Calculated properties

ωB97M-V//r2SCAN+rVV10 run on amorphous SiO2 with 4.1×10¹⁴ OH/cm², reaction O-[C5H13O2Si]* + RuCp2 → O-Ru(C5H5)* + [C5H13O2Si]C5H5 (RuCp2 = bis(cyclopentadienyl)ruthenium) at a full inhibitor layer of trimethoxy(propyl)silane (bound by Si(nPr)(OMe)3 + H* → SiC5H13O2* + CH4O; 2.8 per nm²), 1.45 nm² cell (remark: not checked against measurements; from a constrained structure, not a true saddle; one patch of a glass that a learned potential made; the slab has a lower form) finished: transition-state energy relative to the separated reactants = 4.75 eV, energy barrier with respect to the adsorbed state = 5.32 eV